DFT results

| compound | theory | remark | 0 K thermochemical threshold energy [eV] |
|---|---|---|---|
| polar dissociation of an isolated SnF₂Br molecule to SnFBr⁺ and F⁻ by electron impact | B2GP-PLYP-D3(BJ)//ωB97X-D3(BJ) | not checked against measurements | 9.50 |